Computed values

GeIr₂O₅ [Cc]; r2SCAN; crystallographic density D_x: 10.48 g/cm3; formation energy ΔE_cp relative to the most competing phases: 82 meV/atom; cohesive energy: 5.17 eV atom⁻¹; DOS at E_F: 0.33 per eV per atom
Nb4Ge3 [P2/m]; r2SCAN; volume per atom: 17 Å³/atom